Simulation summary

| Compound | Symmetry | Functional | Result |
|---|---|---|---|
| ZrRhGa | P63/mmc | r2SCAN meta-GGA | small-sphere absorption in water over the 400–700 nm range 15 μm²/μm³; small-sphere absorption in water over the 700–1350 nm range 5.4 μm²/μm³ |
| Mg$_{2}$Ag$_{2}$Zn$_{3}$ | C2/m, #12 | r2SCAN meta-GGA | elastic stiffness constant C$_{46}$ 7.6 GPa |
| Ca$_{6}$In$_{5}$Ga | Cmmm, #65 | r2SCAN meta-GGA | ρλ figure of merit along the worst transport axis 15.1 ×10⁻¹⁶ Ω m² |
| Zr$_{3}$CoNi | C2/m, #12 | r2SCAN meta-GGA | plasma energy ħω_p 2.70 eV; root-mean-square Fermi velocity 2.48 ×10⁵ m/s; ρλ 17.7 ×10⁻¹⁶ Ω m²; ω$_{p}$,min 2.47 eV; largest intraband plasma frequency 2.90 eV; resistivity–mean free path product along the best axis 16.0 ×10⁻¹⁶ Ω m² |